Simulation summary

According to PBE, InBi in P4/nmm (-1.2% strain applied along the [001] axis) has a mean Fermi velocity of 6.406 10⁵ m/s, an energy relative to the unstrained cell of 0.231 meV/atom and a uniaxial stress, positive in tension of -0.189 GPa.